Simulation summary

- BaCu2Mn2S4 (P2/m): r²SCAN ΔEf -1.12 eV/atom
- Li2DyPb (Fm-3m): r²SCAN average volume per atom 20.1 A^3/atom
- 2Ha-TaSe2: r²SCAN+rVV10 (remark: the magnetic order is undecided) maximum on-site magnetic moment 0.40 μ_B, energy of the lowest non-ferromagnetic order relative to the ferromagnetic state 1 meV per magnetic atom
- RuTeSe (P2/m): r²SCAN crystal density 8.12 g/cm^3, E_coh 4.08 eV/atom, density of states at the Fermi level 0.03 per eV per atom
- Mg2NbNi3As3 (P3m1): r²SCAN magnetic moment per atom 0.00 μB per atom
- Lu2TeO6 (P321): r²SCAN magnetic moment per atom 0.00 μB per atom
- NiAs-type MnSe, transition: Néel: r²SCAN linear response, Monte Carlo Néel point calculated by the linear-response method 480 K; vs lab value: MnSe (Fm-3m): Néel temperature = 160 K
- Rb2CrBr4 (P4/mmm): PBEsol+DMFT at 600 K magnetic-ion contribution to the states at the poorer edge of that gap 64 %
- LiGaSi2N4 (I-4): r²SCAN magnetic moment per atom 0.00 μB per atom
- BiIBr3 (F222): r²SCAN average volume per atom 45.2 A^3/atom
- ferroelectric KH2PO4: r²SCAN+rVV10 crystal density 2.41 g/cm^3, E_compound − E_competing phases -25 meV/atom, E_coh 4.57 eV/atom; vs lab value: KH2PO4 (I-42d): density = 2.34 g/cm³ (single crystal, at 273 or 293 K)
- K3Co4F13 (I4/mmm): r²SCAN magnetic moment per atom 0.00 μB per atom